Computed values

[r2SCAN+SOC] Ag10InSn (C2/m), +3% biaxial strain in the (001) plane, other dimensions held: electronic DOS in a window of about ±0.4 eV centered on the Fermi energy = 0.269 states/eV per atom
[DFT-PBEsol] MgHg5Se4Te2 (P3m1), -2% biaxial strain in the (0001) plane: lowest optical phonon frequency at Γ (imaginary shown as negative) = 13.77 cm-1
[hybrid DFT (HSE06)] intermetallic W2TiCuAl8 (P312): calculated bandgap energy = 0.0 eV
[DFT-PBEsol] Ti2WC2Si (P-6m2): electrical resistivity at 300 K = 43 μΩ-cm